Calculated properties

crystal; space group; system; method; remark; rigid ΔW_sep per Ta atom (doped minus pure crystal) [eV]; σ_max of the rigid traction–separation curve (estimated at the r²SCAN peak position) [GPa]; relative change in peak traction compared with the pure crystal, estimated at the r2SCAN peak opening [%]
CoSi2; No. 225; (111) cleavage through a layer of substitutional Ta on Co sites, CaF2-type structure, Ta areal density 2.05 nm⁻² or 1 per 4 in-plane primitive cells, neutral supercell, cut between layers spaced 1.53 Å, Si outermost on both faces; r2SCAN+rVV10 on r2SCAN geometries; not checked against measurements; -0.45; 30.5; -4.3